## amorphous phase of In-Ga-Zn-O with 10:1:1 cation stoichiometry, In atom (bonded to 5 O; 3.51 Å from the defect) at an O vacancy with one H 2.7 Å away (charge -1; as H on metal; the missing O was bonded to 3 In; the metals nearest to the vacant site are Ga at 1.6 Å, In at 2.1 Å, In at 2.1 Å, In at 2.2 Å and In at 3.9 Å)
LAK on r2SCAN geometries results
remark: such values missed their lab check, which had only other elements; a learned potential made the glass; it may ionize in a larger cell; metals trap two of the electrons, and in HSE06 such forms are almost never as stable as charge +1
¹¹⁵In quadrupolar coupling constant C_Q: 184 MHz

## hydroxylated (0001) surface of α-Al2O3 with a bridging OH density of 15.3 nm⁻², reaction O-H* + (O)2AlMe* → (O)3Al* + CH4 (later ligand exchange; following O-H* + AlMe3 → O-AlMe2* + CH4 and then O-H* + O-AlMe2* → (O)2AlMe* + CH4; the grafted Al is bonded to two O and one OH of the surface), 1.37 nm² simulation cell
transition-state theory on r2SCAN+rVV10 results
remark: this method missed its lab check on barriers
log10 of the rate constant in s⁻¹ at 100 °C: 0.4
log10 of the rate constant in s⁻¹ at 200 °C: 3.0
log10 of the rate constant in s⁻¹ at 300 °C: 4.8
log10 of the rate constant in s⁻¹ at 400 °C: 6.0

## zincblende indium(III) phosphide, substitutional Ti on the In site (Ti_In), spin magnetic moments of 0 and 1 μB in charge states +1 and 0, respectively
DD-r2SCAN results
configuration coordinate displacement ΔQ for the +1/0 transition: 1.46 amu^½ Å
largest atom displacement on changing charge state, +1/0: 0.06 angstrom

## YF3 surface with (010) orientation, reaction Y* + 3 F* + 3 H(Me2amd)(g) → Y vacancy + Y(Me2amd)3(g) + 3 HF(g) (Me2amd = N,N'-dimethylacetamidinate) at a top Y atom (originally bonded to 8 F), in-plane supercell area: 1.66 nm2
r2SCAN+rVV10 results
remark: this method missed its lab check on which materials etch
ΔE_overall per atom removed: 7.62 eV

## InAl3P4 (indium aluminum phosphide) in P-43m, no. 215, substitutional Ni on the In site (Ni_In), atomically ordered alloy
HSE06 results
remark: this method missed its lab check on levels
full width at half maximum of the emission band at room temperature for electron capture at charge 0: 0.28 eV

## monoclinic hafnium dioxide in P21/c, no. 14, pair made of substitutional In on the Hf site and substitutional Ti on the Hf site (In_Hf–Ti_Hf), in the q = -1 charge state
r2SCAN results
remark: such values missed their lab check, which had only other elements
initial-state Hf 4f core-level binding energy shift relative to the pristine crystal for an atom 3.1 Å from the defect center: -0.14 eV
initial-state Hf 4f core-level binding energy shift relative to the pristine crystal for an atom 4.3 Å from the defect center: -0.25 eV

## pre-reactive complex in the gas-phase reaction of ReF6 with (CH3)3CNH2 forming Re((CH3)3CNH)F5 and HF, spin-1/2 state
ωB97X-D3(BJ) results
Re-F internuclear distance for the bond broken in going from reactants to products: 1.88 angstrom
Re–F Mayer BO (bond cleaved in the reaction): 0.92
H-N internuclear distance for the bond broken in going from reactants to products: 1.02 angstrom
H–N Mayer BO (bond cleaved in the reaction): 0.95
Re–N distance (bond formed in the reaction): 2.21 angstrom
Mayer bond order (MBO) of the Re–N bond created during the reaction: 0.61

## single-layer WS2, one impact of a neutral 25 eV Ar atom, 0° incidence, targeted 0.1 Å from the highest atom, which is S, passing 0.10 Å from S level with the top and 1.73 Å from W 1.6 Å under the top, 0 K slab, when the force on the projectile peaks
RPBE on r2SCAN geometries results
remark: not checked against measurements; one trajectory, not a mean
relative potential energy (reference: substrate at rest, projectile far from the surface): 13.10 eV